DFT results

crystal & space group & case & theory & remark & result \\
\hline
cubic Co3IrAl4 & Im-3m, #229 & - & r2SCAN meta-GGA & - & density of states within about 0.4 eV of the Fermi level 0.394 states/eV per atom \\
GaSiSn2Bi2 & Pm & - & DFT-LDA & - & density of states within about 0.4 eV of the Fermi level 0.518 states/eV per atom; energy of mixing from GaSnBi and SiSnBi in the I4mm structure 7.044 meV/atom \\
monoclinic ordered In0.5Al0.5P0.25Sb0.75 & Pm, #6 & neutral antimony-site vacancy (VSb) (site 1 of 3), calculated in a cell of 32 atoms & DFT (PBEsol) & - & calculated gap between filled and empty levels 0.000 eV \\
triclinic ScSeS & P-1, #2 & (100) facet, 11.2 Å thick & DFT-LDA & doubtful: the k-mesh, or the interpolation on it, may be too coarse & ionization energy 4.7 eV \\